Compound  Symmetry  Method  a [Å]  Lattice constant c [Å]  Mass density [g/cm3]  Mean nearest-neighbour (NN) spacing [Å]
Sc2InGaO6  P-6m2  DFT (PBE)  3.446  12.04  4.965  2.056